Calculated properties

r2SCAN+D3(BJ) predicts that a substitutional S impurity at the N site (SN) in a sheet of boron nitride (BN) (on 1 of 16 sublattice sites) (remark: doubtful) has an E<sub>vac</sub> − E<sub>VBM</sub> of 2.99 eV. PBE gives a substitutional Ga impurity at the Ti site (GaTi) in tausonite (STO) (on 1 of 8 sublattice sites) (remark: doubtful) a cell spin magnetic moment of 0.262 μ_B and a largest single-site spin moment (m<sub>max</sub>) of 0.022 μ_B. optB88-vdW predicts that a neutral vacancy on the Si sublattice (VSi) in hexagonal lutetium disilicide (36-site supercell) has an electronic DOS in a window of about ±0.4 eV centered on the Fermi energy of 0.455 states/eV per atom. SevenNet-l3i5+D3(BJ) (machine-learned potential) predicts that CdInAlO<sub>4</sub>(11-20) (space group R3m) (d<sub>slab</sub> = 5.0 Å) has a surface energy of 1.22 J m⁻². r2SCAN predicts that Pb8C6SnGe (space group F-43m) has an electronic DOS in a window of about ±0.4 eV centered on the Fermi energy of 0.275 states/eV per atom. PBE predicts that Pt<sub>10</sub>Cd<sub>2</sub>AsP (space group I4/mmm) has a formation enthalpy of -0.29 eV per atom. PBE gives L12 VPt<sub>3</sub>(111) (d<sub>slab</sub> = 8.9 Å) an E<sub>vac</sub> − E<sub>F</sub> of 5.21 eV. SevenNet-l3i5 (machine-learned potential) predicts that a 2D sheet of cadmium(II) iodide (CdI<sub>2</sub>) (space group R3m) (1-layer slab) (remark: doubtful: it includes the strain energy of another functional's geometry) has a formation enthalpy of -0.71 eV per atom.